First-principles data

Compound; Space group; System; Functional; Remark; Result
NbNi; Pmma; -; r2SCAN+rVV10; the magnetic order is undecided; "maximum local magnetic moment 0.16 Bohr magnetons; magnetization 0.15 T; magnitude of the spin polarisation of the Fermi-level density of states 7 %; energy advantage of parallel spin alignment over the best alternative arrangement 0.0 meV per magnetic atom"
rhombohedral Zr35Ti36RhAl36; R-3m, no. 166; -; r2SCAN meta-GGA; -; "mass density 5.00 g cm⁻³; E_compound − E_competing phases 53 meV/atom; cohesive energy 5.02 eV/atom; electronic density of states at the Fermi level N(E_F) 0.90 per eV per atom"
triclinic Zn7Ta8VO28; P1, no. 1; -; r2SCAN meta-GGA; -; compression modulus 124 GPa
triclinic BaBS3; P1, no. 1; -; r2SCAN+rVV10; -; "mass density 3.24 g cm⁻³; E_compound − E_competing phases 55 meV/atom; cohesive energy 4.84 eV/atom"
rhombohedral Ba2CaC6O6N6; R-3, no. 148; -; r2SCAN meta-GGA; -; calculated electronic band gap 5.08 eV
Nb3Ni; Fm-3m; -; r2SCAN+rVV10; -; "maximum local magnetic moment 0.51 Bohr magnetons; magnetization 0.00 T; magnitude of the spin polarisation of the Fermi-level density of states 0.00 %; energy advantage of parallel spin alignment over the best alternative arrangement -22 meV per magnetic atom"
tetragonal Mg4Hg3ZnSi8P16; I-4, no. 82; -; r2SCANh; -; enthalpy of formation -0.37 eV/atom
trigonal Bi2Sn2S5; P-3m1, no. 164; -; vdW-DF-cx; -; magnetic moment per atom 0.00 μB/atom
hexagonal UPtGa; P-62m, no. 189; -; r2SCAN meta-GGA; -; compression modulus 126 GPa
trigonal BaVTeO6; P-31c, no. 163; -; r2SCAN meta-GGA; -; "maximum local magnetic moment 0.77 Bohr magnetons; magnetization 0.00 T; energy advantage of parallel spin alignment over the best alternative arrangement -10 meV per magnetic atom"
(1 0 1) orthorhombic ScCoGe surface; Pnma, no. 62; -; r2SCAN meta-GGA; -; r2SCAN molecular adsorption energy of CH4 -0.21 eV
monoclinic Pb2VO2(SeO3)2Cl; P21, no. 4; -; r2SCAN meta-GGA; -; enthalpy of formation -1.47 eV/atom
rhombohedral ZnAlSbTe; R3m, no. 160; -; r2SCAN+rVV10; no self-trapped carrier was found; self-trapping energy E_ST of a hole 0.00 eV
rhombohedral MgGeBr4; R-3m, no. 166; -; HSE06 hybrid DFT; -; calculated electronic band gap 3.17 eV
rhombohedral Sc2S; R-3m, no. 166; -; r2SCAN meta-GGA; -; compression modulus 76 GPa
triclinic Ba5Ir4VO18; P1, no. 1; -; r2SCAN meta-GGA; -; "mass density 6.74 g cm⁻³; E_compound − E_competing phases 158 meV/atom; cohesive energy 5.24 eV/atom"
tetragonal ordered MgSe0.5S0.5; P-4m2, no. 115; -; r2SCAN+rVV10; -; compression modulus 56 GPa
spinel ZnGa2O4; Fd-3m; (100) surface; r2SCAN+U; may be polar; surface formation energy 1.89 J/m²
cubic Er2Ni21B6; Fm-3m, no. 225; -; r2SCAN meta-GGA; -; "mass density 9.23 g cm⁻³; E_compound − E_competing phases 0 meV/atom; electronic density of states at the Fermi level N(E_F) 0.51 per eV per atom"
rhombohedral PbLa7Y24O48; R-3, no. 148; -; HSE06 hybrid DFT; -; enthalpy of formation -3.56 eV/atom
Ta5Mo11; Pm; -; r2SCAN meta-GGA; -; magnetic moment per atom 0.00 μB/atom
triclinic NiAsO3; P1, no. 1; -; r2SCAN+U; -; calculated E_g (Li-filled) 0.98 eV
(CS2)(S12); R-3m; (13-41) surface; r2SCAN+rVV10; -; surface formation energy 0.16 J/m²
Ti4Al3C6; P63/mmc; -; r2SCANh; -; "mass density 4.20 g cm⁻³; E_compound − E_competing phases 41 meV/atom"
(1 0 0) monoclinic Ag5Ga surface; C2/m, no. 12; -; r2SCAN+rVV10; -; vacuum work function 4.67 eV
Sc3InS6; C2/c; -; r2SCAN meta-GGA; -; magnetic moment per atom 0.00 μB/atom
(3 0 -1) monoclinic Cu2In2SeS3 surface; C2, no. 5; -; r2SCAN meta-GGA; -; surface formation energy 0.53 J/m²
perovskite calcium manganite; Pnma, no. 62; -; r2SCAN meta-GGA; -; "mass density 4.64 g cm⁻³; E_compound − E_competing phases 5 meV/atom; cohesive energy 5.39 eV/atom"
rhombohedral Sc2GeS; R-3m, no. 166; -; r2SCAN+rVV10; -; "modulus of rigidity 52 GPa; Young's modulus 131 GPa"
Mg2In2S5; P-3m1; -; r2SCAN meta-GGA; -; "mass density 3.55 g cm⁻³; E_compound − E_competing phases 33 meV/atom; cohesive energy 3.71 eV/atom"
LuY15Ge16O56; R-3m; -; r2SCAN meta-GGA; -; enthalpy of formation -2.85 eV/atom
tetragonal Ta5W3; P4/mmm, no. 123; -; r2SCAN meta-GGA; -; magnetic moment per atom 0.00 μB/atom